Simulation summary

r2SCAN+rVV10 run on wurtzite GaN (0001) film sandwiched between short-circuited NbO2-terminated SrNbO3(001) electrodes, 8 cation planes thick, cubic perovskite SrNbO3 strained to fit the film, single domain, planes counted from the interface that the polarization points away from (remark: not checked against measurements; an interface reacted) finished: out-of-plane polar cation-anion offset in cation plane 1 = 0.66 Å, out-of-plane polar cation-anion offset in cation plane 2 = 0.63 Å, out-of-plane polar cation-anion offset in cation plane 3 = 0.64 Å, out-of-plane polar cation-anion offset in cation plane 4 = 0.64 Å, out-of-plane polar cation-anion offset in cation plane 5 = 0.64 Å, out-of-plane polar cation-anion offset in cation plane 6 = 0.64 Å
r2SCAN+rVV10 run on shorted capacitor of tetragonal (P4mm) PbTiO3 (001) on SrO-ended SrRuO3(001) and under Pd(001), 17 cation planes thick, ending in TiO2, cubic perovskite SrRuO3 and fcc Pd strained to fit the film, abrupt single-domain model, polarized away from the top interface, planes counted from the interface that the polarization points away from (remark: not checked against measurements) finished: out-of-plane polar cation-anion offset in cation plane 1 = 0.25 Å, out-of-plane polar cation-anion offset in cation plane 2 = 0.28 Å, out-of-plane polar cation-anion offset in cation plane 3 = 0.26 Å, out-of-plane polar cation-anion offset in cation plane 4 = 0.31 Å, out-of-plane polar cation-anion offset in cation plane 5 = 0.25 Å, out-of-plane polar cation-anion offset in cation plane 6 = 0.32 Å
r2SCAN+rVV10 run on wurtzite Al0.86B0.14N(0001) thin film sandwiched between MoSi2(110) electrodes under short-circuit conditions, 8 cation planes thick, ordered alloy with zigzag chains of the rarer cation, tetragonal MoSi2 strained to fit the film, abrupt single-domain model, planes counted from the interface that the polarization points away from (remark: not checked against measurements; an electrode reconstructed) finished: out-of-plane polar cation-anion offset in cation plane 1 = 0.54 Å, out-of-plane polar cation-anion offset in cation plane 2 = 0.55 Å, out-of-plane polar cation-anion offset in cation plane 3 = 0.55 Å, out-of-plane polar cation-anion offset in cation plane 4 = 0.55 Å, out-of-plane polar cation-anion offset in cation plane 5 = 0.55 Å, out-of-plane polar cation-anion offset in cation plane 6 = 0.56 Å
r2SCAN+rVV10 run on ferroelectric o-phase (Pca21) HfO2 (111) layer between two grounded Ru (0001) contacts, 6 cation planes thick, hcp Ru strained to fit the film, abrupt single-domain model, polarization counted from cubic fluorite, polarized from bottom to top, with one O vacancy just under cation plane 3 from the bottom (by its place in the cubic fluorite), on a site that is fourfold in the bulk, one per 45 Å², neutral cell, planes counted from the interface that the polarization points away from (remark: not checked against measurements) finished: out-of-plane polar cation-anion offset in cation plane 1 = 0.15 Å, out-of-plane polar cation-anion offset in cation plane 2 = 0.17 Å, out-of-plane polar cation-anion offset in cation plane 3 = 0.20 Å, out-of-plane polar cation-anion offset in cation plane 4 = 0.18 Å, out-of-plane polar cation-anion offset in cation plane 5 = 0.18 Å, out-of-plane polar cation-anion offset in cation plane 6 = 0.23 Å
r2SCAN+rVV10 run on wurtzite-phase Al0.67Sc0.33N(0001) layer between two niobium (111) contacts held at the same potential, 8 cation planes thick, ordered alloy with zigzag chains of the rarer cation, bcc Nb strained to fit the film, abrupt single-domain model, planes counted from the interface that the polarization points away from (remark: not checked against measurements; the electrode is strained by up to 5.3%) finished: out-of-plane polar cation-anion offset in cation plane 1 = 0.54 Å, out-of-plane polar cation-anion offset in cation plane 2 = 0.50 Å, out-of-plane polar cation-anion offset in cation plane 3 = 0.50 Å, out-of-plane polar cation-anion offset in cation plane 4 = 0.50 Å, out-of-plane polar cation-anion offset in cation plane 5 = 0.50 Å, out-of-plane polar cation-anion offset in cation plane 6 = 0.51 Å
r2SCAN+rVV10 run on FE Hf0.5Zr0.5O2(111) (Pca2_1) between (111)-oriented platinum plates with no voltage across them, 6 cation planes thick, ordered alloy, fcc Pt strained to fit the film, abrupt single-domain model, polarization counted from cubic fluorite, polarized from bottom to top, with one O vacancy just under cation plane 3 from the bottom (by its place in the cubic fluorite), on a site that is fourfold in the bulk, one per 45 Å², neutral cell, planes counted from the interface that the polarization points away from (remark: not checked against measurements; an electrode reconstructed) finished: out-of-plane polar cation-anion offset in cation plane 1 = -0.25 Å, out-of-plane polar cation-anion offset in cation plane 2 = -0.18 Å, out-of-plane polar cation-anion offset in cation plane 3 = 0.03 Å, out-of-plane polar cation-anion offset in cation plane 4 = 0.12 Å, out-of-plane polar cation-anion offset in cation plane 5 = 0.15 Å, out-of-plane polar cation-anion offset in cation plane 6 = 0.21 Å